DFT results

| compound | symmetry | functional | result |
|---|---|---|---|
| ScLi2KCl6 | R3 | r2SCAN | average Bader volume of K 20.5 Å3; average Bader volume of Li 3.9 Å3; average Bader volume of Sc 9.8 Å3; average Bader volume of Cl 32.9 Å3 |
| NiCo3P2 | Pmc21 | r2SCAN | average Bader volume of Co 9.6 Å3; average Bader volume of Ni 9.9 Å3; average Bader volume of P 12.4 Å3 |